| Compound | Space group | Case | Theory | Remark | Result | observed |
|---|---|---|---|---|---|---|
| ordered Ta0.5Nb0.5SSe | - | sheet, uniaxially strained by +1% along a shortest lattice vector | DFT (PBEsol) | - | near-Fermi-level density of states (DOS, window half-width ≈ 0.2 eV) 0.513 states/eV per atom; strain energy Es 0.802 meV per atom; uniaxial membrane stress (negative in compression) 0.776 N/m | - |
| ordered Ti0.5Zr0.5C | P4/mmm, No. 123 | cell parameters taken from TiTaC2 | SCAN | - | near-Fermi-level density of states (DOS, window half-width ≈ 0.2 eV) 0.132 states/eV per atom | - |
| HfTi2Ni2Si3 | Pm, No. 6 | (001) in-plane biaxial strain of +3%, no out-of-plane cell relaxation | DFT (PBEsol) | - | near-Fermi-level density of states (DOS, window half-width ≈ 0.2 eV) 1.034 states/eV per atom; strain energy Es 22.03 meV per atom; average in-plane stress (σxx + σyy)/2 (tensile > 0) 7.979 GPa | - |
| B2 cobalt aluminide | Pm-3m, No. 221 | cell parameters taken from CoFe | r2SCAN meta-GGA | - | near-Fermi-level density of states (DOS, window half-width ≈ 0.2 eV) 0.389 states/eV per atom; average Fermi velocity 3.376 10⁵ m/s; G_VRH 109.5 GPa; isotropic Young's modulus in the Voigt–Reuss–Hill (VRH) scheme 273.4 GPa; elastic constant C11 267.4 GPa; elastic constant C12 138.0 GPa | unstrained CoAl (B2, Pm-3m): Young's modulus = 294 GPa |
| TiVCN | P4/mmm, No. 123 | cell parameters taken from TiNbCN | DFT (PBEsol) | - | near-Fermi-level density of states (DOS, window half-width ≈ 0.2 eV) 0.597 states/eV per atom; average Fermi velocity 4.304 10⁵ m/s | - |
| ScBN2 | C2/m, No. 12 | +1.2% biaxial strain parallel to (001) | DFT (PBE) | - | near-Fermi-level density of states (DOS, window half-width ≈ 0.2 eV) 0.104 states/eV per atom; strain energy Es 4.030 meV per atom; average in-plane stress (σxx + σyy)/2 (tensile > 0) 5.940 GPa | - |
| NaCl-type molybdenum mononitride | - | - | r2SCAN meta-GGA | - | near-Fermi-level density of states (DOS, window half-width ≈ 0.2 eV) 0.853 states/eV per atom | - |
| Ru2CoNi | P2/m | - | AM05 | - | near-Fermi-level density of states (DOS, window half-width ≈ 0.2 eV) 1.610 states/eV per atom; average Fermi velocity 2.307 10⁵ m/s; spin polarization around the Fermi energy -20.36 %; maximum local spin moment 1.771 μB | - |
| TaReS2Te2 | P-6m2, No. 187 | - | PBE+D3(BJ) | - | near-Fermi-level density of states (DOS, window half-width ≈ 0.2 eV) 0.581 states/eV per atom | - |
| Pt3Ge | C2/m | at 12 GPa | PW91 | doubtful | near-Fermi-level density of states (DOS, window half-width ≈ 0.2 eV) 0.221 states/eV per atom | - |
| Li2In | Cmcm, No. 63 | - | DFT-LDA | - | near-Fermi-level density of states (DOS, window half-width ≈ 0.2 eV) 0.261 states/eV per atom | - |
| AlP3N4 | Pmm2, No. 25 | - | DFT-LDA | - | near-Fermi-level density of states (DOS, window half-width ≈ 0.2 eV) 0.279 states/eV per atom | - |